First-principles data

Compound  Space group  Method  Calculated band gap by G0W0, before the exciton [eV]
Sn2(AsO4)(PO4)(OH)2·2H2O  P1  G₀W₀@r²SCAN, before the exciton  6.78
Bi2Sr2O5  Pnma  G₀W₀@r²SCAN, before the exciton  3.98
NaLi3Mg4Sb4O16  C2  G₀W₀@r²SCAN, before the exciton  5.11
ordered Cs0.5Rb0.5CO2  Pnma  G₀W₀@r²SCAN, before the exciton  6.83